Simulation summary

When CH₃CH(CH₃)OH* → CH₃CH(CH₂)OH* + H* on Mo(110) already carrying 2.9 × 10¹⁴ (CH₃)₃CN/cm² (A = 1.75 nm²) is calculated with harmonic transition-state theory on RPBE//rev-vdW-DF2 (remark: may be too fast, as any rise to the separated fragments isn't counted), the log10 of the reactive sticking probability at 300 °C, assuming no blocking by the layer is -22.5.
We ran HSE06 on the C–Hf complex (C(N)–Hf(Al)) in wurtzite aluminium nitride (charge +1, spin 1/2, about C3v symmetry, nucleus: Al with 4 N at 1.89 Å, 4.26 Å from the atom with the most spin, mean of 6 alike) (remark: the isotropic part lacks core polarization) and found that its smallest-magnitude principal value of the ²⁷Al hyperfine tensor is -0.47 MHz, its ²⁷Al principal hyperfine constant A_ii (middle in magnitude) is -0.76 MHz and its aluminum-27 A-tensor principal value with the largest magnitude is 1.06 MHz.
We ran PBEsol ΔSCF on r2SCAN+rVV10 geometries on a surface F atom (bonded to 3 Zn; 3.0 Å below the adsorbate-free surface's top heavy atom; one of 2 alike) beside reacted HCl (split into Cl (on Zn) and H (on O)) on ZnO(101̄0) (wurtzite), fluorinated, 11.9 F per square nanometre (at a coverage of 0.75/nm²) (remark: its lab check passed, but had no case like this; the surface is metastable, as it has a lower form; other products may be lower) and found that its binding energy E_b of the fluorine 1s level with respect to the vacuum level of the surface without adsorbates (calibrated to one measured line) is 691.02 eV.
When tetragonal silicon(IV) oxide (P4₂/mnm) (rutile structure, uniaxial tensile stress along [100]) is calculated with r2SCAN, the true stress in tension at 1% strain is 3.35 GPa, the true stress in tension at 2.5% strain is 8.28 GPa, the true stress in tension at 5% strain is 15.9 GPa, the true stress in tension at 7.5% strain is 22.7 GPa and the true stress in tension at 10% strain is 28.1 GPa.
When Mg on Al's site next to N on O's site in α-Al2O3 (R-3c) (in its lowest form at each charge) is calculated with DD-r2SCAN (remark: not checked against measurements), the (+1/0) CTL above the VBM is 2.37 eV, the pressure coefficient of ε(+1/0) − E_V is -6 meV/GPa and the d(E_C − E_T)/dp, +1/0 level is 56 meV/GPa.
We ran HSE06 on the Sc–Zn complex (Sc(Ga)–Zn(Ga)) in alpha-gallium mononitride (charge 0, spin 1/2, about Cs symmetry, nucleus: Zn with 4 N at 1.97 to 2.22 Å, part of the defect, 2.22 Å from the atom with the most spin) (remark: the isotropic part lacks core polarization) and found that its isotropic hyperfine coupling constant of ⁶⁷Zn is -53.9 MHz and its Zn-67 anisotropic HFCC A_dip (A∥ = A_iso + 2A_dip) is 7.59 MHz.
When the C–Ti complex (C(O)–Ti(Hf)) in hafnium zirconate (Pc) (polar orthorhombic phase, Hf and Zr in alternate (001) planes, charge -1, spin 1/2, on the O site with 2 Hf and 1 Zr at a mean 2.11 Å, about C1 symmetry, nucleus: O with 1 Hf at 2.07 Å, 2 Zr at 2.08 to 2.19 Å and 1 Ti at 2.42 Å, 2.79 Å from the atom with the most spin) is calculated with HSE06 (remark: this charge is never the stable one), the spin-up minus spin-down p occupation in the atom's PAW sphere is 0.021 electrons.
When the reactant complex of the gas-phase protolysis IrF6 + H2O2 → Ir(OOH)F5 + HF (quartet) is calculated with PBE0-D3(BJ)//ωB97X-D3(BJ) (remark: not checked against measurements; strong spin-orbit coupling is left out), the enthalpy relative to the separated reactants at 298 K is -106.8 kJ mol⁻¹.